Calculated properties

At the r2SCAN+rVV10 level, SiMe3(NMe2) adsorbed on α-cristobalite SiO2(101) with 4.9 NH2 per nm² (molecular adsorbate, areal density 0.61 nm⁻²) (remark: the surface is metastable, as it has a lower form) shows a Bader net charge on the adsorbed molecule or its fragments of 0.02 e and a change in vacuum level on adsorption of 0.02 eV.

At the harmonic transition-state theory on r2SCAN+rVV10//rev-vdW-DF2 level, the reaction AlH(CH3)2* → Al(CH3)2* + H* on Al-terminated Al3Ta(110) precovered with 8.6 CH3O per nm² (1.4 nm² cell) (remark: the same calculation in rev-vdW-DF2 missed its lab check on clean surfaces' barriers; the layer has a lower arrangement that the search missed; the surface itself rearranges; the layer rearranges into a higher form than its reference, and a lower one may exist; the barrier may be too low, as DFT didn't follow the whole path; any barrier to entering the layer is left out) shows a log10 γ (reaction probability per gas-phase collision with the surface, no blocking by the layer, 300 °C) of -7.7.

At the HSE06-D3(BJ)//r2SCAN+rVV10 level, the reaction PH2C(CH3)3(g) → PHC(CH3)3* + H* (dissociative adsorption) at the two atoms of one dimer (bare As and bare As) on clean InAs(001) with the β2(2×4) reconstruction (topmost dimer, cell area 2.96 nm²) (remark: r2SCAN+rVV10 missed its lab check on barriers) shows a TS energy vs. separated reactants of 0.50 eV and a reverse activation energy from an intermediate of 1.43 eV.

At the rev-vdW-DF2 level, Re_2 on one layer of hexagonal BN (h-BN) (putative global minimum, unreacted with the surface) (remark: the same calculation in r2SCAN+rVV10 missed its lab check) shows a cluster binding energy per atom vs. separated adatoms on the surface (positive = bound) of 2.26 eV, an adatom detachment energy (one atom, final state an isolated adatom) of 4.51 eV, an E_form per atom (vs. bulk metal) of 5.63 eV and an average binding energy per atom of the supported cluster, free-atom reference (positive = bound) of 2.45 eV.

At the harmonic transition-state theory on rev-vdW-DF2 level, the ethylcyclopentadienyl elimination step Al(N(CH3)2)(EtCp)* ⟶ Al(N(CH3)2)* + EtCp* on a NiAl(110) slab with mixed Al/Ni termination (remark: this method missed its lab check on barriers; no saddle was found on the path) shows a base-10 logarithm of the forward reaction rate constant in s⁻¹ at 200 °C of 4.4, a base-10 logarithm of the forward reaction rate constant in s⁻¹ at 300 °C of 6.2, a base-10 logarithm of the forward reaction rate constant in s⁻¹ at 400 °C of 7.5 and a base-10 logarithm of the per-site reverse rate constant in s⁻¹ at 300 °C and unit coverages of 11.0.

According to HSE06 ΔSCF on r2SCAN+rVV10 geometries, a Zr atom (in Cl3Zr; bonded to 3 Cl, and to 3 O of the surface) of the adsorbed product of the step O-H* + ZrCl4 → O-ZrCl3* + HCl on hydroxylated h-La2O3(0001) with 10.0 OH nm⁻² (adsorbed at an areal density of 0.83/nm²) (remark: its lab check passed, but had no case like this; one of several forms of this termination; the surface is metastable, as it has a lower form; its calibration, in a metal, may not carry over; the product may have lower forms; a little less sure, as it converged slowly; less sure for a transition metal in a compound) has an EB(Zr 3d5/2) (adsorbate-free surface E_vac = 0, calibrated to one experimental line) of 185.53 eV.

At the ωB97X-D3(BJ) level, gaseous Pd(OH)(hfac) (name: (hexafluoroacetylacetonato)(hydroxo)palladium) shows a minimum Pd–O distance between central atom and ligand of 1.875 Å, a longest centre–ligand distance r_max(Pd–O) of 2.022 Å, a minimum O-Pd-O angle of 93 degrees and a largest O–Pd–O bond angle of 172 degrees.

According to r²SCAN, Cu occupying W sites at the coincidence-lattice interface of tetragonal WSi2(110) against N-terminated TiN(111) (most stable site, solute coverage 1 atom per 0.71 nm², 4:9 coincidence cell, 0.2° rotation, TiN strained 1.2% and 0.4%) (remark: an idealized interface, with no sites tried inside the TiN) has a minimum Cu-N distance from the solute of 2.05 Å, a minimum Cu-Si distance from the solute of 2.27 Å, a minimum Cu-W distance from the solute of 2.63 Å, a Cu solute charge from Bader analysis of 0.07 e and a Voronoi cell volume of the Cu solute of 13.1 Å³.

According to HSE06, La on Zr's site next to W on Hf's site in HfZrO4 (Pc) (polar orthorhombic phase, Hf and Zr in alternate (001) planes, charge -2, spin 3/2, about C1 symmetry, nucleus: O with 2 Zr at 2.01 to 2.14 Å and 1 W at 2.06 Å, 2.06 Å from the atom with the most spin) has a ¹⁷O A-tensor eigenvalue of smallest magnitude of 0.29 MHz, a ¹⁷O principal hyperfine coupling constant (middle by magnitude) of -4.92 MHz, a largest-magnitude principal value of the ¹⁷O hyperfine tensor of -7.10 MHz and a core contribution to the ¹⁷O Fermi contact term of 1.59 MHz.

According to RPBE on rescaled r2SCAN geometries, a free-standing 0.5 nm thick (100) film of AuAl2 (Fm-3m) (3 atomic layers, both faces Al-terminated) (remark: not checked against measurements) has an energy per atom relative to the bulk crystal at 0 K (excess atoms referenced to Al metal) of 0.605 eV/atom and a nominal-area surface energy γ (0 K, excess atoms at the chemical potential of bulk Al metal) of 1.30 J m⁻².

According to harmonic transition-state theory on rev-vdW-DF2, N2H4(ads) → 2 NH2(ads) on Ru(0001) with 11.8 preadsorbed F atoms per nm² (1.02 nm² of surface per periodic cell) (remark: this method missed its lab check on clean surfaces' barriers; any barrier to entering the layer is left out) has a log10 γ (reaction probability per gas-phase collision with the surface, no blocking by the layer, 300 °C) of 0.0.

According to HSE06, interstitial Cl inside the layer in free-standing monolayer ZrNCl (β) (remark: the same atoms are lower as another defect; such sites, shapes and spins missed their lab check) has a total spin moment, charge state +2 of 1 μB, a total spin moment, charge state +1 of 0.0 μB, a total spin moment, charge state 0 of 1 μB and a total spin moment, charge state -1 of 0.0 μB.

According to r²SCAN, antipolar o-HfO2 (Pbca) with 3.12% anion-site N doping compensated by V_O on 1.56% of O sites (Hf32O61N2 cell, energetically most favorable orientation of this phase when held to the polar phase's (001) plane at -2% equibiaxial strain) (remark: not checked against measurements) has an energy relative to the polar orthorhombic Pca2_1 film of -45.2 meV per formula unit.

According to r²SCAN, ZrN (Fm-3m) (in compression along [100], other stresses relaxed) (remark: past the first instability in r2SCAN) has a lateral strain ε_lat parallel to [010] at 23.5% axial shortening of 9.8 %, a lateral strain ε_lat parallel to [010] at 24% axial shortening of 10.8 %, a lateral strain ε_lat parallel to [010] at 24.7% axial shortening of 12.0 % and a lateral strain ε_lat parallel to [010] at 25% axial shortening of 13.6 %.

At the ωB97M-V//ωB97X-D3(BJ) level, the gas-phase ion-pair formation e⁻ + Hf(GeH3)(NMe2)3 → Hf(NMe2)3⁺ + GeH3⁻ + e⁻ (remark: not checked against measurements) shows a thermodynamic threshold energy at 0 K of 6.79 eV.

At the binary-encounter-Bethe (BEB) theory on G0W0 levels//ωB97X-D3(BJ) level, gaseous SnF2(OH) (name: difluoro(hydroxo)tin) (remark: not checked against measurements) shows a total ionization cross section at an incident electron energy of 12 eV of 0.0664 Å², a total ionization cross section at an incident electron energy of 15 eV of 0.428 Å², a total ionization cross section at an incident electron energy of 20 eV of 1.92 Å², a total ionization cross section at an incident electron energy of 30 eV of 4.32 Å², a total ionization cross section at an incident electron energy of 50 eV of 6.65 Å² and a total ionization cross section at an incident electron energy of 70 eV of 7.49 Å².